Computed values

DFT-PBE gives NaCl-type sodium bromide a static k value of 7. In experiments on it, the static permittivity is 6.4 (NaCl type, infrared reflectivity oscillator fit).